## ordered K0.5Na0.5Cl in P-3m1, no. 164, -0.75% (0001) biaxial strain
GGA-PBE results
total (electronic + ionic) dielectric constant: 6.1

## GaP (gallium phosphide) in P4/mmm, no. 123
LDA (VWN) results
density of electronic states g(E) within roughly 0.2 eV on either side of the Fermi level: 0.510 states/eV per atom
Fermi velocity averaged over the Fermi surface: 10.95 10⁵ m/s

## SrBiO3 in P21/c
GGA-PBEsol results
formation energy per atom: -1.94 eV per atom

## ordered Cd0.75Zn0.25F2 in Cmmm, no. 65
GGA-PBEsol results
remark: doubtful
directional harmonic mean hole mass ⟨1/m_h*⟩⁻¹: 2.391 m0

## ordered W0.5Mo0.5O3 in Cmmm, no. 65
HSEsol results
computed E_g (direct): 1.163 eV

## Ba2NbTiO6 in P4/mmm
GGA-PBE results
density of electronic states g(E) within roughly 0.2 eV on either side of the Fermi level: 0.201 states/eV per atom

## Li2MnO2 (lithium manganese oxide) in Immm, no. 71
BLYP results
remark: not the ground state
magnetic moment per atom: 0.60 μ_B/atom

## PbSnO2 (lead tin oxide), two-dimensional structure, +2% in-plane uniaxial strain perpendicular to the shortest lattice vector, other dimensions fixed
HSE results
computed band gap: 3.18 eV